{"formula": "GdCd2", "sg": "P6/mmm", "xc": "DFT (r2SCAN)", "mean Bader basin volume (Gd) [Å³]": 20.8, "mean Bader basin volume (Cd) [Å³]": 26.5}
{"formula": "Y3ZnGa3Ge2", "sg": "P-62m", "xc": "DFT (r2SCAN)", "absorption of a small sphere in water (400 to 700 nm) [μm²/μm³]": 10, "absorption of a small sphere in water (700 to 1350 nm) [μm²/μm³]": 3.5}
{"formula": "LaRu2In2B", "sg": "P4/mmm", "xc": "DFT (r2SCAN)", "elastic constant (C11) [GPa]": 287, "elastic constant (C12) [GPa]": 74.9, "elastic constant (C13) [GPa]": 66.6, "elastic constant (C33) [GPa]": 205, "elastic constant (C44) [GPa]": 71.9, "elastic constant (C66) [GPa]": 94.3}
{"formula": "Na2CdPt2O6", "sg": "C2/m", "xc": "DFT (r2SCAN)", "nearest neighbours (Pt–O) [Å]": 2.04, "nearest neighbours (Cd–O) [Å]": 2.22, "nearest neighbours (Na–O) [Å]": 2.35}